When a W vacancy (V_W) close to the interface between amorphous HfO<sub>2</sub> and the underlying monolayer WS<sub>2</sub> (in monolayer WS<sub>2</sub>, 3.1 Å from interface 2, coordinated by 6 S) is calculated with r2SCAN+rVV10 (remark: one site in one model; the carrier is trapped on other atoms nearby; the same calculation in HSE06 missed its lab check), the defect level (-1/-2) above the valence band edge of monolayer WS<sub>2</sub> is 1.06 eV and the defect level (-2/-3) above the valence band edge of monolayer WS<sub>2</sub> is 1.57 eV.